Computed values

Task: estimate the DFT-LDA result for SnGe3S4 (space group Pm).
Answer: average volume per atom 20.1 Å3/atom

Q: What does DFT-LDA give for MnRh2Ga (space group Fm-3m)?
A: The average volume per atom is 13.0 Å3/atom.

Task: estimate the PET-OMAD-S (machine-learned potential) result for LaSc2Ga2N5 (space group R-3m).
Answer: average volume per atom 11.6 Å3/atom

Q: What does r2SCAN meta-GGA give for BaPb2F6 (space group Immm) (at 7.5 GPa)?
A: The average volume per atom is 16.6 Å3/atom.

Task: estimate the SevenNet-l3i5 (machine-learned potential) result for FeRhNi (space group I4mm) (remark: doubtful: it relaxed to a cell whose proportions differ from the given one's by over 8%).
Answer: average volume per atom 12.2 Å3/atom

Q: What does DFT (PBEsol) give for TaMo5 (space group Cmmm) (-1% biaxial strain in the (001) plane)?
A: The average volume per atom is 15.5 Å3/atom.

Task: estimate the HSE06 hybrid DFT result for Sc2S3 (space group Pbcn).
Answer: average volume per atom 20.4 Å3/atom

Q: What does r2SCAN meta-GGA give for Cs4Au3Ag (space group Pmm2)?
A: The average volume per atom is 41.0 Å3/atom.

Task: estimate the DFT (PBEsol) result for VW (space group P4/nmm).
Answer: average volume per atom 14.3 Å3/atom

Task: estimate the DFT (PBEsol) result for W3Si4 (space group I4/mmm).
Answer: average volume per atom 13.7 Å3/atom

Task: estimate the WC result for CaPb2SnTe4 (space group P2/m).
Answer: average volume per atom 32.4 Å3/atom

Q: What does r²SCAN+SOC give for Ba2CuSi (space group R3m)?
A: The average volume per atom is 37.1 Å3/atom.

Q: What does PBEsol+D3(BJ) give for AcScTeO6 (space group P312)?
A: The average volume per atom is 14.3 Å3/atom.

Q: What does DFT (PBEsol) give for LaFe2Ge2 (space group I4/mmm) (+0.8% uniaxial strain along [100])?
A: The average volume per atom is 16.7 Å3/atom.

Q: What does r²SCAN+rVV10 give for ThCr2Si2-type SrCo2Si2 (+1% biaxial strain in the (001) plane)?
A: The average volume per atom is 16.4 Å3/atom.

Task: estimate the r²SCAN+D3(BJ) result for 1T-HfSe2 (space group P-3m1) (-1.2% biaxial strain in the (0001) plane).
Answer: average volume per atom 24.7 Å3/atom